Calculated properties

Calculations on NbMo2CN2(11-20) (P3m1, No. 156) (7.3 Å slab) with DFT-PBE yield a surface energy of 2.55 J m⁻².

With PW91, we obtain for the (110) surface of WMoGeSi3 (P4mm) (9.1 Å film) (remark: doubtful: it includes the strain energy of another functional's geometry) a surface energy of 1.97 J m⁻².

With SevenNet-0 (machine-learned potential), we obtain for Fe3PtNi2(100) (Cmmm, No. 65) (5.5 Å slab) a surface energy of 1.88 J m⁻².

As measured, Bi (phase not stated) has a mean surface energy of 0.501 J/m² (509 to 518 K). With WC, we obtain for rhombohedral Bi(0001) (3.9 Å slab) (remark: doubtful: it includes the strain energy of another functional's geometry) a surface energy of 0.24 J m⁻².